crystal, symmetry, system, functional, remark, result
Mg3Y3PtCuAl, P3, "neutral Al-on-Mg antisite, 27-atom cell", DFT (r2SCAN), -, density of states within about 0.4 eV of the Fermi level 0.606 states/eV per atom
MnCo2Ge, "Fm-3m, #225", "antimony-for-cobalt substitution (Sb(Co)), sublattice concentration 1/16", DFT (r2SCAN), -, density of states within about 0.4 eV of the Fermi level 0.357 states/eV per atom; spin polarisation near the Fermi level 35.20 %; net spin moment of the cell 42.67 μB; largest spin moment on one atom 3.408 μB
niobium disulfide, -, 2D sheet, GAM, -, density of states within about 0.4 eV of the Fermi level 0.539 states/eV per atom
Ni2ZnAl2, "P4/mbm, #127", "lithium-for-zinc substitution (Li(Zn)), with 12.5% lithium", HSE12s, -, density of states within about 0.4 eV of the Fermi level 0.186 states/eV per atom
HfIrSn, Pnma, -, SCAN, -, density of states within about 0.4 eV of the Fermi level 0.435 states/eV per atom
Pd9Au2Zn, "P4/mmm, #123", -, hybrid DFT (HSE06), -, density of states within about 0.4 eV of the Fermi level 0.704 states/eV per atom
Mg14GaSn, Amm2, "neutral H interstitial, 32-atom cell", HSE03, -, density of states within about 0.4 eV of the Fermi level 0.342 states/eV per atom
NbPdSi, "Pnma, #62", "lead-for-niobium substitution (Pb(Nb)), with 12.5% lead", r2SCAN-L, -, density of states within about 0.4 eV of the Fermi level 0.596 states/eV per atom
Sc4AsTe4, "I4/m, #87", -, DFT (PBEsol), -, density of states within about 0.4 eV of the Fermi level 0.372 states/eV per atom; shear modulus (Hill average) 35.48 GPa; Young's modulus (Hill average) 87.49 GPa; elastic constant C11 117.0 GPa; elastic constant C12 23.15 GPa; elastic constant C13 17.43 GPa
ScNbC2, "P63/mmc, #194", "lanthanum-for-scandium substitution (La(Sc)), sublattice concentration 1/8", DFT (PBEsol), -, density of states within about 0.4 eV of the Fermi level 0.288 states/eV per atom
ScFe6Sn6, "P6/mmm, #191", -, DFT (r2SCAN), -, density of states within about 0.4 eV of the Fermi level 0.470 states/eV per atom; spin polarisation near the Fermi level -17.86 %; largest spin moment on one atom 2.680 μB
CuTi4InSe8, I-4m2, -, r2SCAN+rVV10, -, density of states within about 0.4 eV of the Fermi level 0.482 states/eV per atom; spin polarisation near the Fermi level 82.36 %; largest spin moment on one atom 0.830 μB
VNbMo2O10, "P4mm, #99", "neutral oxygen-site vacancy (v(O)) (next to 1 Mo and 1 Nb), supercell size: 28 atoms", DFT (PBEsol), -, density of states within about 0.4 eV of the Fermi level 0.281 states/eV per atom; net spin moment of the cell 0.000 μB; largest spin moment on one atom 0.000 μB
Ti8C4N3O, "R-3m, #166", "neutral native oxygen interstitial (O(i)), supercell size: 32 atoms", OFR2, -, density of states within about 0.4 eV of the Fermi level 0.332 states/eV per atom
HfNb3Ag4Ge8, "I4mm, #107", -, hybrid DFT (HSE06), -, density of states within about 0.4 eV of the Fermi level 0.242 states/eV per atom
Sc4Ga3Ge, "Pmm2, #25", -, r2SCAN+rVV10, -, density of states within about 0.4 eV of the Fermi level 0.656 states/eV per atom
Rh3NiZn4, "P4/mmm, #123", "palladium-for-nickel substitution (Pd(Ni)), sublattice concentration 1/4", DFT (r2SCAN), doubtful, density of states within about 0.4 eV of the Fermi level 0.522 states/eV per atom
Mg2Au, "C2/m, #12", -, MVS, -, density of states within about 0.4 eV of the Fermi level 0.246 states/eV per atom
SrMg2Pd, "Cmcm, #63", -, DFT (PBEsol), -, density of states within about 0.4 eV of the Fermi level 0.546 states/eV per atom
Ta4Al2CN, "P-3m1, #164", "neutral interstitial oxygen atom (O(i)), supercell size: 32 atoms", hybrid DFT (HSE06), -, density of states within about 0.4 eV of the Fermi level 0.248 states/eV per atom
Y2HfPt3Si4, "P-4m2, #115", "neutral native hafnium interstitial (Hf(i)), supercell size: 30 atoms", r2SCAN-L, -, density of states within about 0.4 eV of the Fermi level 0.433 states/eV per atom
NbAu2, "P6/mmm, #191", -, MS0, -, density of states within about 0.4 eV of the Fermi level 0.333 states/eV per atom
Ba3Ru2BiO9, "P-3m1, #164", -, HSEsol, -, density of states within about 0.4 eV of the Fermi level 0.443 states/eV per atom
Hf2Nb2S5Te3, Pm, "Bi substituting for Te (site 3 of 3), 1 in 6", HISS, "doubtful: the average over energy may be far from the value at the Fermi level itself, and can even change the other way", density of states within about 0.4 eV of the Fermi level 0.359 states/eV per atom